Compound & Symmetry & Case & Functional & Result \\
\hline
Ga2AlAs2Sb & Pm, No. 6 & neutral Al vacancy (V_{Al}) (next to 3 As and 1 Sb), 24-atom host supercell & hybrid DFT (HSE06) & computed widest gap near the Fermi level 0.718 eV; computed gap between filled and empty levels 0.000 eV \\
2H-MoTe2 & P63/mmc & Hf substituting for Mo, 1 in 8 & r2SCAN+rVV10 & lattice constant a 3.567 Å; lattice constant c 14.21 Å; mean distance from the doped site to its 6 nearest neighbours 2.834 Å; change in volume per atom 1.730 % \\
CoAl3 & P-1, No. 2 & neutral Co-on-Al antisite defect (Co_{Al}) (site 1 of 7), 32-atom host supercell & DFT (PBEsol) & density of states within about 0.4 eV of the Fermi level 0.414 states/eV per atom; spin polarisation near the Fermi level -10.11 %; net spin moment of the cell 0.768 μB; largest spin moment on one atom 0.649 μB \\
(010)-oriented wurtzite-derived beryllium silicon nitride surface & - & t_film = 11.5 Å & rSCAN & electron affinity 2.75 eV \\